Simulation summary

1. trigonal Cl$_6$CsDyMn (P312, trigonal): r2SCAN+U+rVV10 m*$_{DOS}$ (electrons) 7.5 m_0, 300 K effective density of conduction-band states N$_C$ 5.1e+20 cm⁻³, energy of the next same-spin conduction band above the lowest conduction band 0.01 eV, energy of the opposite-spin conduction band minimum above the CBM 0.06 eV, effective mass (holes) 12 m_0, density of states effective mass of holes 9.6 m_0
2. ErMoO4Br (P-1): r²SCAN m*$_{DOS}$ (electrons) 1.9 m_0, 300 K effective density of conduction-band states N$_C$ 6.4e+19 cm⁻³, energy difference between the first and second conduction bands 0.12 eV, effective mass (holes) 1.2 m_0, density of states effective mass of holes 5.8 m_0, hole effective density of states (Nv) at room temperature 3.5e+20 cm⁻³
3. monoclinic BBaSe$_3$ (P2$_1$/c, monoclinic): r2SCAN+rVV10 m*$_{DOS}$ (electrons) 2.7 m_0, 300 K effective density of conduction-band states N$_C$ 1.1e+20 cm⁻³, energy difference between the first and second conduction bands 0.00 eV, effective mass (holes) 1.3 m_0, density of states effective mass of holes 1.9 m_0, hole effective density of states (Nv) at room temperature 6.4e+19 cm⁻³
4. KBa3BiO6 (R-3c): r²SCAN m*$_{DOS}$ (electrons) 0.58 m_0, 300 K effective density of conduction-band states N$_C$ 1.1e+19 cm⁻³, energy difference between the first and second conduction bands 0.63 eV, effective mass (holes) 4.7 m_0, density of states effective mass of holes 7.4 m_0, hole effective density of states (Nv) at room temperature 5e+20 cm⁻³
5. triclinic K$_2$Ni(H$_2$P$_2$O$_7$)$_2$·2H$_2$O (P$\bar{1}$, triclinic): r2SCAN+U m*$_{DOS}$ (electrons) 13 m_0, 300 K effective density of conduction-band states N$_C$ 1.2e+21 cm⁻³, energy of the next same-spin conduction band above the lowest conduction band 0.01 eV, energy of the opposite-spin conduction band minimum above the CBM 0.65 eV, effective mass (holes) 11 m_0, density of states effective mass of holes 9.0 m_0
6. rhombohedral CoF$_6$Tc (R$\bar{3}$, rhombohedral): r2SCAN+U m*$_{DOS}$ (electrons) 17 m_0, 300 K effective density of conduction-band states N$_C$ 1.7e+21 cm⁻³, energy of the next same-spin conduction band above the lowest conduction band 0.01 eV, energy of the opposite-spin conduction band minimum above the CBM 0.93 eV, effective mass (holes) 6.7 m_0, density of states effective mass of holes 12 m_0
7. hexagonal La$_4$MnOSe$_6$ (P6$_3$mc, hexagonal): r²SCAN m*$_{DOS}$ (electrons) 3.3 m_0, 300 K effective density of conduction-band states N$_C$ 1.5e+20 cm⁻³, energy of the next same-spin conduction band above the lowest conduction band 0.00 eV, effective mass (holes) 1.5 m_0, density of states effective mass of holes 2.8 m_0, hole effective density of states (Nv) at room temperature 1.2e+20 cm⁻³
8. trigonal Mo$_2$Se$_2$Te$_4$W (P3m1, trigonal): r2SCAN+rVV10 m*$_{DOS}$ (electrons) 1.5 m_0, 300 K effective density of conduction-band states N$_C$ 4.4e+19 cm⁻³, energy difference between the first and second conduction bands 0.92 eV, effective mass (holes) 0.84 m_0, density of states effective mass of holes 1.5 m_0, hole effective density of states (Nv) at room temperature 4.8e+19 cm⁻³